First-principles data

PBEsol predicts that YSc3Al2N6 (space group C2) ((001)-plane biaxial strain: +2%, cell clamped out of plane) has an electron effective mass m* of 0.32 m₀. PBEsol gives a 2D slab of Hf3S4Se2 (isotropic in-plane strain of -1.5%) a harmonic mean of the directional hole effective masses of 0.202 m₀. PBEsol gives Hg2MgZn3Se6 (space group Cc) a volume of 25.0 Å³/atom. PBEsol+D3(BJ) gives InGaAsBi (space group P3m1) (on the lattice of InGaAsSb) (remark: doubtful) a density of states within about 0.2 eV of the Fermi energy of 0.209 states/eV per atom. PBEsol predicts that LiMgZnMn3O8 (space group R3m) has a volume of 9.8 Å³/atom. PBEsol predicts that ordered Mg0.5Zn0.25Cd0.25O (space group P-4m2) (uniaxially strained by -1% along [110]) has a harmonic mean of the directional hole effective masses of 0.693 m₀, a strain energy Es of 0.116 meV/atom and a uniaxial stress (+ tensile, − compressive) of -0.488 GPa. r2SCAN predicts that orthorhombic GeS (space group Pnma) (remark: doubtful: it includes the strain energy of another functional's geometry) has an enthalpy of formation of -0.27 eV per atom. In experiments on it, the formation enthalpy is -69 kJ/mol, or -0.358 eV/atom (298 K). rev-vdW-DF2 gives ordered Sn0.5Ge0.5S0.25Se0.5Te0.25 (space group Pm) (at 1.5 GPa) a volume of 25.1 Å³/atom. HSE06@PBE gives Na3AlSiSe (space group Ima2) a computed smallest direct gap of 1.470 eV. LDA predicts that LaGa2 (space group P6/mmm) has a lowest optical phonon frequency at Γ (imaginary shown as negative) of 51.61 cm^-1. PBE+D3 gives ordered GaP0.25As0.5Sb0.25 (space group I-42m) a computed smallest direct gap of 0.377 eV. PET-OMat-S (machine-learned potential) predicts that SrCaAlTaO6 (space group F-43m) has a B0 of 172 GPa. GFN1-xTB (tight binding) gives CuAu-I Al0.5Ga0.5As (remark: without LO-TO splitting) an ω_max(Γ) of 328 cm^-1. LDA predicts that GaSbN2 (space group P3m1) (remark: doubtful: the gap is so narrow that the bands may be crossed or inverted) has a computed smallest direct gap of 0.495 eV. LDA gives Ag2Cu2PF (space group P4mm) (at 5 GPa) a volume of 13.1 Å³/atom. PET-OMat-S (machine-learned potential) predicts that SnCSi6 (space group R3m) (+1% biaxial strain in the (0001) plane) has a volume of 19.3 Å³/atom. r2SCAN predicts that ordered Mg0.4Cd0.6O (space group Imm2) has a volume of 14.3 Å³/atom. PBE+D3(BJ) predicts that H4ScNF4 (space group I4/mcm) has a ρ of 2.255 g/cc, an average nearest-neighbour interatomic distance of 1.520 Å, a lattice parameter a of 5.521 Å, a cell parameter along the c axis of 13.43 Å and a ⟨d⟩ from the Sc site to its 6 NNs of 2.020 Å. optB86b-vdW gives ordered Sn0.75Si0.25C (space group P-43m) a lowest optical phonon frequency at Γ (imaginary shown as negative) of 136.5 cm^-1. PBE gives ZrNbCl6 (space group Fm-3m) a volume of 30.2 Å³/atom. r2SCAN+D3(BJ) predicts that BaLuO2I (space group Cmcm) has an enthalpy of formation of -3.08 eV per atom. PBEsol predicts that PtPd3 (space group P-6m2) (at 2 GPa) (remark: doubtful) has a Fermi-level density of states of 2.156 states/eV per atom. PET-OMAD-S (machine-learned potential) predicts that ordered InAl0.5Ga0.5O3 (space group Cm) (under biaxial strain of -0.8% in the (001) plane) has a volume of 11.3 Å³/atom. PBE gives Ti2HfCN2 (space group I4/mmm) a lattice parameter a of 3.134 Å, a cell parameter along the c axis of 13.03 Å, a ρ of 8.154 g/cc and an average nearest-neighbour interatomic distance of 2.127 Å.